Formula; System; Functional; Remark; Result
α-cristobalite SiO2(101) with 4.9 single silanols per nm²; band of the O-H stretch of hydrogen-bonded OH bonded to Hf and Si (one mode per cell) at the reacting site after the step O-H* + HfCl4 → O-HfCl3* + HCl, 1.6 nm² cell; DFT (PBEsol); "not checked against measurements; the product may have lower forms"; IR intensity per cell with the field normal to the surface 1.7 km/mol
clean Si(001)-(2×1) surface; "band of the Si-Si stretch of SiH2 bonded to Cl and Si (mixed with the motion of the slab's own bonds; one mode per cell) at the reacting site after the step SiH3Cl(g) → SiH2Cl* + H* (at the two atoms of one dimer (bare Si and bare Si)), 2.4 nm² cell"; rev-vdW-DF2; "not checked against measurements; the product may have lower forms"; IR intensity per cell with the field normal to the surface 0.4 km/mol
β-Si₃N₄(0001) covered with NH₂ (6.0 nm⁻²) and NH (6.0 nm⁻²); band of the antisymmetric N-H stretch of weakly hydrogen-bonded NH2 bonded to Si (one mode per cell) at the reacting site after the step N-H* + SiMe3Cl → N-SiMe2Cl* + CH4, 1.5 nm² cell; DFT (PBEsol); "not checked against measurements; the product may have lower forms; rough, from few k-points"; total in-plane IR intensity per cell (both components added) 240 km/mol
hydroxylated α-Al2O3(0001), with 15.3 bridging OH per nm²; "band of the rock of CH3 bonded to Si (mixed with the bend of OH bonded to two Al; the highest in wavenumber of 3 such; 3 modes per cell) at the reacting site after the step O-H* + SiMe3Cl → O-SiMe3* + HCl, 1.4 nm² cell"; DFT (PBEsol); "not checked against measurements; the product may have lower forms"; IR intensity per cell with the field normal to the surface 19 km/mol